DFT results

1. gaseous Ru(PhEt), name: (ethylbenzene)ruthenium: binary-encounter-Bethe (BEB) theory on Hartree-Fock orbitals with an ωB97M-V threshold (remark: not checked against measurements; Hartree-Fock's electronic state may differ from DFT's) total electron-impact ionization cross section at 50 eV 24.2 Å², total electron-impact ionization cross section at 70 eV 25.4 Å², total electron-impact ionization cross section at 100 eV 24.6 Å², total electron-impact ionization cross section at 200 eV 19.5 Å², total electron-impact ionization cross section at 500 eV 11.5 Å², total electron-impact ionization cross section at 1000 eV 6.96 Å²
2. gaseous Al(NEtMe)2, name: bis(ethylmethylamido)aluminium: binary-encounter-Bethe (BEB) theory on Hartree-Fock orbitals with an ωB97M-V threshold (remark: not checked against measurements) total electron-impact ionization cross section at 50 eV 22.4 Å², total electron-impact ionization cross section at 70 eV 23.7 Å², total electron-impact ionization cross section at 100 eV 22.9 Å², total electron-impact ionization cross section at 200 eV 18.1 Å², total electron-impact ionization cross section at 500 eV 10.5 Å², total electron-impact ionization cross section at 1000 eV 6.36 Å²